Relaxed structures from a DFT study of randomly placed Ni atoms on Ta sites in Ta (Im-3m); 3.0 per 100 lattice sites

They can include metastable forms, forms that only their symmetry keeps from distorting, and reference structures, such as a clean host or a free molecule. Many lattices were held, and may come from another functional. Learned potentials proposed many of the starting structures, and made any amorphous part.

A periodic cell (6 Ni and 194 Ta atoms), relaxed in PBEsol with the lattice free:
200
Lattice="-3.2582 -6.5169 -13.0368 3.2447 -13.0392 6.5244 -14.6747 -1.645 4.8999" pbc="T T T"
Ta -4.868 -8.157 -11.419
Ta -6.53 -9.775 -9.776
Ta -3.254 -9.785 -9.791
Ta -6.534 -6.525 -9.78
Ta -3.247 -6.52 -9.784
Ta -8.183 -11.404 -8.172
Ta -14.636 -8.184 -8.158
Ta -11.439 -8.186 -8.173
Ta -8.191 -8.164 -8.158
Ta -1.637 -14.671 -8.143
Ta -4.913 -11.41 -8.142
Ta -1.63 -11.408 -8.125
Ta -4.903 -8.16 -8.143
Ta -4.892 -4.893 -8.147
Ta -6.549 -16.303 -6.517
Ta -3.285 -16.303 -6.515
Ta -13.039 -13.038 -6.52
Ta -9.775 -13.017 -6.503
Ta -6.564 -13.016 -6.506
Ta -3.29 -13.041 -6.512
Ta -16.28 -9.803 -6.53
Ta -13.025 -9.808 -6.504
Ta -9.796 -9.8 -6.523
Ta -6.569 -9.805 -6.504
Ta -3.278 -9.778 -6.509
Ta -13.032 -6.56 -6.541
Ta -9.802 -6.538 -6.529
Ta -6.542 -6.539 -6.515
Ta -3.261 -6.522 -6.517
Ta -4.928 -17.942 -4.882
Ta -1.639 -17.932 -4.892
Ta -14.674 -14.676 -4.886
Ta -11.399 -14.67 -4.876
Ta -8.166 -14.662 -4.877
Ta -4.925 -14.662 -4.882
Ta -1.658 -14.668 -4.883
Ta -14.682 -11.43 -4.89
Ta -11.421 -11.416 -4.888
Ni -8.177 -11.41 -4.887
Ta -4.903 -11.41 -4.899
Ta -1.625 -11.411 -4.88
Ta -14.657 -8.158 -4.898
Ta -11.411 -8.165 -4.89
Ta -8.171 -8.151 -4.886
Ta -4.915 -8.163 -4.884
Ta -1.63 -8.144 -4.874
Ta -8.178 -4.894 -4.896
Ta -4.904 -4.894 -4.879
Ta -1.612 -4.886 -4.871
Ta -8.174 -17.942 -4.844
Ta -9.758 -19.609 -3.269
Ta -6.565 -19.584 -3.26
Ta -9.781 -16.293 -3.265
Ta 0.004 -16.298 -3.259
Ta -9.768 -13.026 -3.261
Ta -6.563 -13.017 -3.261
Ta 0.005 -13.048 -3.252
Ta -9.771 -9.802 -3.266
Ta -6.558 -9.804 -3.261
Ta -16.282 -6.528 -3.257
Ta -13.026 -6.514 -3.275
Ta -9.796 -6.527 -3.255
Ta -6.549 -6.535 -3.255
Ta -3.261 -3.266 -3.256
Ta -6.541 -3.245 -3.254
Ta -13.028 -16.316 -3.241
Ta -6.554 -16.3 -3.249
Ta -3.286 -16.3 -3.248
Ta -13.027 -13.052 -3.243
Ta -3.295 -13.036 -3.242
Ta -16.295 -9.792 -3.245
Ta -13.028 -9.795 -3.232
Ta -3.288 -9.785 -3.246
Ta -3.264 -6.523 -3.247
Ta -14.658 -17.945 -1.612
Ta -11.38 -17.933 -1.61
Ta -8.189 -17.943 -1.624
Ta -4.931 -17.935 -1.627
Ta -14.658 -14.687 -1.609
Ta -11.385 -14.69 -1.606
Ta -8.179 -14.682 -1.614
Ta -4.93 -14.66 -1.62
Ta -1.649 -14.663 -1.62
Ta -14.667 -11.422 -1.606
Ta -11.398 -11.425 -1.613
Ta -8.158 -11.417 -1.594
Ta -4.923 -11.412 -1.64
Ta -1.651 -11.411 -1.616
Ta -14.66 -8.151 -1.607
Ta -11.404 -8.151 -1.607
Ta -8.163 -8.159 -1.614
Ta -4.918 -8.165 -1.612
Ta -1.642 -8.152 -1.617
Ta -14.651 -4.904 -1.61
Ta -11.401 -4.885 -1.606
Ta -8.165 -4.874 -1.597
Ta -4.93 -4.889 -1.623
Ta -1.648 -4.891 -1.62
Ta -1.636 -1.644 -1.627
Ta -13.028 -19.569 0.008
Ta -13.041 -16.316 0.008
Ni -9.775 -16.308 -0.001
Ta -6.538 -16.295 0.001
Ta -3.274 -16.292 0.002
Ta -0.009 -16.3 0.011
Ta -13.034 -13.063 0.019
Ta -9.773 -13.039 0.007
Ta -6.534 -13.029 0.014
Ta -3.303 -13.012 0.024
Ta -0.016 -13.043 0.014
Ta -13.039 -9.775 0.029
Ta -9.783 -9.765 0.019
Ta -6.525 -9.8 0.026
Ta -3.303 -9.802 0.028
Ta -0.014 -9.773 0.004
Ta -13.034 -6.526 0.013
Ta -9.795 -6.495 0.039
Ta -6.551 -6.514 0.018
Ta -3.273 -6.53 0.004
Ta 0.018 -6.5 -0.016
Ta -3.273 -3.257 0
Ta 0.038 -3.287 -0.019
Ta -9.752 -3.238 0.049
Ta -6.562 -3.236 0.02
Ta -11.388 -17.921 1.616
Ta -8.18 -17.919 1.605
Ta -11.385 -14.709 1.623
Ta -8.169 -14.685 1.619
Ta -4.924 -14.678 1.612
Ta -1.659 -14.659 1.639
Ta -11.427 -11.424 1.647
Ni -4.918 -11.415 1.629
Ta -1.64 -11.409 1.637
Ta -1.651 -8.151 1.629
Ta -4.916 -8.133 1.632
Ta -4.929 -4.858 1.615
Ta -1.631 -4.891 1.621
Ni -8.141 -1.618 1.628
Ta -4.897 -1.64 1.634
Ta 1.633 -14.677 1.652
Ta -14.671 -11.416 1.659
Ta -8.171 -11.427 1.654
Ta -14.657 -8.142 1.676
Ta -11.431 -8.128 1.671
Ta -8.171 -8.15 1.652
Ta -14.637 -4.927 1.675
Ta -11.409 -4.902 1.698
Ta -8.209 -4.847 1.68
Ta -3.304 -9.801 3.244
Ta -0.007 -6.521 3.249
Ta -6.574 -3.235 3.235
Ta -13.033 -16.316 3.274
Ta -9.774 -16.312 3.29
Ta -6.546 -16.291 3.256
Ta -13.04 -13.079 3.279
Ta -9.772 -13.06 3.27
Ta -6.518 -13.033 3.256
Ta -3.309 -13.021 3.251
Ta -0.032 -13.038 3.266
Ta -13.047 -9.806 3.274
Ta -9.785 -9.799 3.278
Ta -6.519 -9.802 3.253
Ta -0.028 -9.78 3.26
Ni -13.04 -6.533 3.277
Ta -9.783 -6.527 3.27
Ta -6.535 -6.501 3.272
Ta -3.285 -6.523 3.265
Ta -13.028 -3.271 3.27
Ni -9.793 -3.292 3.296
Ta -11.394 -4.891 4.843
Ta -11.398 -14.695 4.905
Ta -8.136 -14.682 4.92
Ta -4.921 -14.667 4.878
Ta -1.67 -14.666 4.897
Ta -11.412 -11.423 4.905
Ta -8.143 -11.426 4.897
Ta -4.91 -11.421 4.91
Ta -1.673 -11.415 4.895
Ta 1.623 -11.415 4.893
Ta -4.91 -8.151 4.89
Ta -1.659 -8.153 4.89
Ta -11.437 -8.134 4.879
Ta -8.165 -8.143 4.895
Ta -8.177 -4.883 4.882
Ta -14.643 -1.663 4.891
Ta -13.028 -13.061 6.542
Ta -9.763 -13.065 6.548
Ta -6.511 -13.07 6.546
Ta -3.323 -13.074 6.547
Ta -0.031 -13.043 6.523
Ta -13.046 -9.789 6.523
Ta -9.782 -9.787 6.525
Ta -6.528 -9.788 6.503
Ta -13.036 -6.531 6.531
Ta -9.753 -16.32 6.583
Ta -11.402 -14.707 8.184
Ta -8.105 -14.73 8.21
Ta -11.403 -11.428 8.16
Ta -8.135 -11.441 8.17
Ta -9.75 -13.054 9.794

A periodic cell (6 Ni and 194 Ta atoms), relaxed in PBEsol with the lattice free:
200
Lattice="-0.0037 -6.5184 -13.0517 -13.0537 -6.5195 3.2597 -6.5305 13.0414 -6.5298" pbc="T T T"
Ta -8.14 4.917 -17.931
Ta -3.289 -0.013 -16.303
Ta -6.529 3.233 -16.32
Ta -13.053 3.258 -16.318
Ta -9.783 3.265 -16.324
Ni -6.535 6.519 -16.327
Ta -17.97 -1.624 -14.674
Ta -14.694 -1.649 -14.692
Ta -11.437 -1.643 -14.692
Ta -8.173 -1.637 -14.686
Ni -4.913 -1.634 -14.685
Ta -17.976 1.608 -14.677
Ta -14.694 1.609 -14.682
Ta -11.411 1.617 -14.691
Ta -8.144 1.618 -14.704
Ta -4.909 1.644 -14.69
Ta -11.413 4.887 -14.69
Ta -8.142 4.902 -14.711
Ta -4.923 4.923 -14.71
Ta -13.068 -6.501 -13.058
Ta -3.269 -6.498 -13.05
Ta -16.332 -3.266 -13.06
Ta -13.056 -3.261 -13.05
Ta -6.528 -3.229 -13.057
Ta -3.291 -3.231 -13.069
Ta -16.31 -0.007 -13.059
Ta -6.52 -0.02 -13.063
Ta -3.298 -0.015 -13.068
Ta -16.329 3.244 -13.062
Ta -13.042 3.249 -13.051
Ta -9.777 3.25 -13.059
Ta -6.53 3.255 -13.057
Ta -9.785 6.511 -13.062
Ta -6.532 9.763 -13.068
Ta -9.798 -6.489 -13.048
Ta -6.536 -6.486 -13.05
Ta -9.788 -3.249 -13.045
Ta -13.029 -0.015 -13.046
Ta -9.779 -0.018 -13.038
Ta -6.537 6.517 -13.043
Ta -14.687 -8.138 -11.424
Ta -11.415 -8.128 -11.42
Ta -8.171 -8.136 -11.418
Ta -4.888 -8.136 -11.423
Ta -14.697 -4.887 -11.408
Ta -11.415 -4.866 -11.401
Ta -8.179 -4.854 -11.405
Ta -4.902 -4.865 -11.422
Ta -1.625 -4.899 -11.412
Ta -14.686 -1.628 -11.418
Ta -11.4 -1.648 -11.391
Ta -8.169 -1.636 -11.393
Ta -4.92 -1.618 -11.403
Ta -1.644 -1.629 -11.427
Ta -17.968 1.605 -11.446
Ta -14.686 1.615 -11.431
Ta -11.391 1.615 -11.39
Ta -8.16 1.624 -11.434
Ta -4.913 1.624 -11.42
Ta -14.683 4.876 -11.423
Ta -11.415 4.875 -11.405
Ta -8.162 4.87 -11.404
Ta -4.905 4.892 -11.425
Ta -8.164 8.137 -11.424
Ta -13.069 -9.78 -9.789
Ta -9.796 -9.801 -9.783
Ta -13.063 -6.505 -9.789
Ta -9.793 -6.521 -9.79
Ta -6.551 -6.503 -9.792
Ta -3.275 -6.512 -9.79
Ta -16.347 -3.257 -9.798
Ta -3.249 -3.259 -9.797
Ta -13.064 -3.248 -9.789
Ni -9.794 -3.245 -9.789
Ta -6.521 -3.243 -9.797
Ta -16.326 0.002 -9.788
Ta -13.025 0.001 -9.774
Ta -9.766 0.041 -9.77
Ta -6.576 0.029 -9.762
Ta -3.282 0.003 -9.802
Ta -16.323 3.243 -9.791
Ta -13.027 3.243 -9.759
Ta -9.755 3.226 -9.752
Ta -6.547 3.243 -9.778
Ta -13.054 6.508 -9.786
Ta -9.796 6.477 -9.765
Ta -6.537 6.501 -9.768
Ta -6.526 9.772 -9.783
Ta -11.426 -8.149 -8.163
Ta -8.164 -8.145 -8.159
Ta -14.69 -4.873 -8.17
Ta -11.408 -4.857 -8.18
Ta -8.177 -4.876 -8.177
Ta -4.896 -4.886 -8.163
Ta -1.615 -4.913 -8.178
Ta -8.186 -1.656 -8.173
Ta -14.676 -1.611 -8.155
Ta -11.385 -1.607 -8.173
Ta -1.63 -1.632 -8.167
Ta -17.957 1.618 -8.157
Ta -14.689 1.625 -8.165
Ni -8.141 1.615 -8.185
Ta -4.892 1.643 -8.156
Ta -17.95 4.881 -8.166
Ta -14.683 4.865 -8.153
Ta -4.916 4.88 -8.171
Ta -11.421 8.138 -8.157
Ta -4.921 8.136 -8.151
Ta -4.924 -1.615 -8.15
Ta -11.38 1.661 -8.111
Ta -8.191 4.845 -8.121
Ta -11.408 4.852 -8.129
Ta -8.185 8.143 -8.145
Ta -9.761 0.046 -6.576
Ta -6.553 0.028 -6.554
Ta -6.565 3.235 -6.567
Ta -13.061 -9.771 -6.533
Ta -13.049 -6.497 -6.54
Ta -9.791 -6.511 -6.537
Ta -6.526 -6.527 -6.532
Ta -3.262 -3.266 -6.533
Ta -16.325 -3.244 -6.533
Ta -13.044 -3.23 -6.539
Ta -9.788 -3.246 -6.532
Ta -6.542 -3.246 -6.539
Ta -16.31 0.015 -6.516
Ta -13.046 0.044 -6.519
Ta -3.279 0.009 -6.533
Ta -16.322 3.234 -6.508
Ta -13.097 3.226 -6.513
Ni -9.799 3.278 -6.506
Ta -3.267 3.277 -6.528
Ta -16.317 6.502 -6.526
Ta -13.048 6.484 -6.525
Ta -9.788 6.518 -6.532
Ta -6.535 6.486 -6.52
Ta -9.79 9.798 -6.518
Ta -6.526 9.782 -6.52
Ta -11.42 -8.164 -4.903
Ta -14.671 -4.89 -4.905
Ta -11.419 -4.871 -4.915
Ta -8.158 -4.885 -4.906
Ta -4.901 -4.898 -4.897
Ta -14.687 -1.622 -4.906
Ta -11.42 -1.586 -4.922
Ta -8.171 -1.586 -4.934
Ta -4.901 -1.619 -4.903
Ta -1.64 -1.63 -4.896
Ni -14.697 1.624 -4.898
Ta -11.389 1.648 -4.918
Ta -8.177 1.672 -4.94
Ta -4.931 1.654 -4.913
Ta -1.646 1.651 -4.898
Ta -11.394 4.833 -4.934
Ta -17.952 4.876 -4.889
Ta -14.685 4.882 -4.896
Ta -8.166 4.866 -4.911
Ta -4.91 4.885 -4.916
Ta -11.419 8.132 -4.898
Ta -8.153 8.138 -4.891
Ta -4.894 8.14 -4.893
Ta -14.682 8.153 -4.898
Ta -13.051 -6.517 -3.267
Ta -9.784 -6.525 -3.266
Ta -6.534 -3.254 -3.27
Ta -3.27 -3.257 -3.264
Ta -13.049 -3.225 -3.278
Ta -9.793 -3.239 -3.262
Ta -16.32 0.01 -3.282
Ta -13.077 0.032 -3.295
Ta -9.797 0.036 -3.301
Ta -6.539 0.03 -3.282
Ta -3.278 0.026 -3.264
Ta -16.309 3.233 -3.279
Ta -13.079 3.229 -3.302
Ta -9.784 3.256 -3.275
Ta -6.53 3.284 -3.27
Ta -3.294 3.291 -3.252
Ta -16.325 6.501 -3.266
Ta -13.044 6.489 -3.278
Ta -9.78 6.495 -3.273
Ta -6.508 6.48 -3.253
Ta -11.432 1.642 -1.651
Ta -11.419 -4.878 -1.635
Ta -8.155 -4.893 -1.628
Ta -14.697 -1.604 -1.642
Ta -11.431 -1.605 -1.642
Ta -8.159 -1.605 -1.642
Ta -4.908 -1.624 -1.635
Ta -1.634 -1.624 -1.622
Ta -14.701 1.624 -1.622
Ta -4.907 1.639 -1.637
Ta -8.165 1.657 -1.629
Ta -1.648 1.651 -1.63
Ta -13.06 -6.512 -0.02
Ta -6.526 -3.255 0.002
Ta -13.068 -3.245 -0.003
Ta -9.791 -3.247 -0.006
Ta -11.426 -4.892 1.637
Ta -13.056 -6.516 3.248

A periodic cell (6 Ni and 194 Ta atoms), relaxed in PBEsol with the lattice free:
200
Lattice="0.0051 -6.5163 13.0395 -0.0045 -13.0439 -6.5252 16.3221 0.0019 0.0073" pbc="T T T"
Ta 8.135 -11.472 -4.867
Ta 1.649 -11.413 -4.891
Ta 4.903 -11.4 -4.891
Ta 11.395 -11.44 -4.88
Ta 14.676 -11.414 -4.884
Ta 3.306 -13.079 -3.297
Ta 6.522 -13.107 -3.276
Ta 13.011 -13.064 -3.26
Ta 0.01 -13.047 -3.274
Ta 0.008 -9.774 -3.268
Ta 3.274 -9.799 -3.264
Ta 6.514 -9.77 -3.263
Ta 9.768 -9.782 -3.261
Ta 13.029 -9.778 -3.257
Ni 3.275 -6.509 -3.252
Ta 9.728 -13.101 -3.225
Ta 16.312 -6.515 -3.248
Ta 1.64 -14.677 -1.654
Ta 4.913 -14.686 -1.651
Ta 11.369 -14.716 -1.671
Ta 1.649 -11.408 -1.651
Ta 4.912 -11.422 -1.657
Ta 8.149 -11.403 -1.65
Ta 1.66 -8.129 -1.655
Ta 4.881 -8.114 -1.655
Ta 8.14 -8.096 -1.653
Ta 4.915 -4.887 -1.658
Ni 8.133 -14.664 -1.627
Ta 14.682 -14.677 -1.642
Ta 11.386 -11.444 -1.64
Ta 14.68 -11.418 -1.637
Ta 11.399 -8.122 -1.636
Ta 14.691 -8.142 -1.632
Ta 1.673 -4.908 -1.641
Ta 11.391 -4.861 -1.632
Ta 14.684 -4.885 -1.622
Ta 8.174 -4.846 -1.644
Ta 6.565 -13.081 -0.062
Ta 9.743 -16.264 -0.043
Ta 9.761 -13.07 -0.031
Ta 13.027 -13.051 -0.012
Ta 0 -13.042 -0.015
Ta 3.293 -13.05 -0.027
Ta 0.01 -9.779 -0.013
Ta 3.279 -9.774 -0.024
Ta 6.523 -9.773 -0.023
Ta 9.779 -9.777 -0.021
Ta 13.042 -9.774 -0.008
Ta 0.013 -6.516 -0.015
Ta 3.288 -6.497 0.007
Ta 6.531 -6.488 -0.019
Ta 9.782 -6.482 -0.016
Ta 13.037 -6.503 0.003
Ta 0.024 -3.265 -0.008
Ta 9.761 -3.258 0.012
Ta 13.028 -3.261 0.002
Ta 3.312 -3.249 0.005
Ta 6.536 -3.239 0.026
Ta 0.015 -0.005 0.003
Ta 3.302 -0.035 0.022
Ta 6.511 -0.046 0.038
Ta 9.764 -0.035 0.032
Ta 13.034 -0.013 0.004
Ta 1.644 -14.671 1.616
Ta 4.92 -14.672 1.627
Ta 8.161 -14.678 1.645
Ta 11.396 -14.672 1.603
Ta 14.675 -14.675 1.622
Ta 1.644 -11.408 1.616
Ta 4.914 -11.415 1.605
Ta 8.152 -11.426 1.592
Ta 11.407 -11.416 1.619
Ta 14.683 -11.41 1.625
Ta 4.916 -8.151 1.611
Ta 1.65 -8.146 1.614
Ta 8.16 -8.131 1.616
Ta 11.411 -8.136 1.621
Ta 14.679 -8.14 1.628
Ta 1.667 -4.885 1.611
Ta 4.931 -4.885 1.616
Ta 14.682 -4.888 1.627
Ni 4.927 -1.652 1.63
Ta 11.405 -1.651 1.648
Ta 1.641 -1.636 1.622
Ta 14.66 -1.636 1.63
Ta 11.379 -4.857 1.658
Ta 8.174 -4.847 1.651
Ta 8.195 -1.671 1.662
Ta 3.283 -13.042 3.242
Ta 0.035 -3.263 3.244
Ni 9.799 -3.274 3.247
Ta 3.31 -3.241 3.23
Ta 0.005 -16.303 3.259
Ta 3.279 -16.304 3.264
Ta 6.534 -16.302 3.268
Ta 9.779 -16.282 3.274
Ta 13.041 -16.296 3.257
Ta 6.528 -13.041 3.266
Ta 9.784 -13.04 3.263
Ta 13.043 -13.039 3.263
Ta 16.32 -13.038 3.262
Ta 0.003 -9.776 3.257
Ta 3.279 -9.779 3.257
Ta 6.534 -9.783 3.258
Ta 9.782 -9.801 3.253
Ta 13.042 -9.78 3.264
Ta 0.008 -6.517 3.25
Ta 3.297 -6.502 3.268
Ta 6.558 -6.48 3.257
Ta 9.781 -6.534 3.27
Ta 13.033 -6.51 3.265
Ta 13.056 -3.259 3.266
Ta 6.556 -3.201 3.277
Ta 8.148 -17.951 4.91
Ta 1.654 -17.934 4.897
Ta 4.914 -17.948 4.908
Ta 11.406 -17.946 4.903
Ta 14.681 -17.936 4.897
Ta 1.646 -14.668 4.903
Ta 4.911 -14.661 4.915
Ta 8.153 -14.659 4.93
Ta 11.408 -14.666 4.906
Ta 14.686 -14.664 4.901
Ta 1.644 -11.412 4.902
Ta 4.913 -11.409 4.916
Ta 8.161 -11.406 4.885
Ta 11.397 -11.408 4.92
Ta 14.678 -11.406 4.905
Ta 8.165 -8.164 4.91
Ta 1.648 -8.149 4.893
Ta 4.924 -8.146 4.895
Ta 11.405 -8.146 4.906
Ta 14.683 -8.148 4.901
Ta 1.66 -4.879 4.876
Ta 4.949 -4.869 4.878
Ta 8.203 -4.853 4.853
Ta 11.394 -4.873 4.875
Ta 14.673 -4.886 4.888
Ta 0.011 -16.294 6.525
Ta 3.281 -16.296 6.538
Ta 6.522 -16.304 6.543
Ta 9.777 -16.302 6.543
Ta 13.043 -16.297 6.532
Ta 0.005 -13.037 6.532
Ta 3.279 -13.034 6.518
Ta 13.032 -13.026 6.539
Ta 0.006 -9.783 6.53
Ta 3.288 -9.784 6.533
Ta 6.557 -9.801 6.547
Ta 13.018 -9.776 6.549
Ta 0.005 -6.519 6.519
Ta 3.295 -6.516 6.516
Ta 6.559 -6.521 6.52
Ta 9.782 -6.518 6.521
Ta 13.039 -6.519 6.527
Ta 0.007 -3.26 6.509
Ta 3.305 -3.257 6.497
Ta 13.02 -3.26 6.504
Ta 6.563 -3.244 6.487
Ta 6.557 -12.997 6.581
Ta 9.766 -13.014 6.555
Ta 9.751 -9.811 6.562
Ni 8.137 -11.42 8.144
Ta 4.947 -8.178 8.143
Ta 8.168 -4.874 8.135
Ta 11.404 -4.888 8.141
Ta 8.152 -14.672 8.167
Ta 14.689 -14.658 8.16
Ta 1.662 -14.646 8.175
Ta 4.886 -14.614 8.181
Ta 11.394 -14.639 8.162
Ta 1.652 -11.425 8.172
Ta 4.87 -11.417 8.183
Ta 11.366 -11.358 8.196
Ta 14.697 -11.401 8.167
Ta 1.653 -8.161 8.161
Ta 8.199 -8.182 8.189
Ta 11.391 -8.16 8.175
Ta 14.674 -8.148 8.161
Ta 1.652 -4.887 8.151
Ta 4.927 -4.889 8.151
Ta 14.681 -4.889 8.152
Ta 6.568 -12.999 9.77
Ta 9.76 -12.982 9.754
Ta 13.006 -13.011 9.783
Ta 0.033 -9.785 9.791
Ta 3.285 -9.77 9.794
Ta 6.577 -9.817 9.756
Ni 9.8 -9.75 9.805
Ta 13.059 -9.777 9.785
Ta 6.556 -6.551 9.793
Ta 0.007 -6.522 9.789
Ta 3.296 -6.511 9.789
Ta 9.781 -6.503 9.78
Ta 13.033 -6.527 9.785
Ta 1.667 -8.159 11.415
Ta 4.932 -8.169 11.394
Ta 8.174 -8.174 11.411
Ta 11.378 -8.177 11.395
Ta 14.682 -8.148 11.42
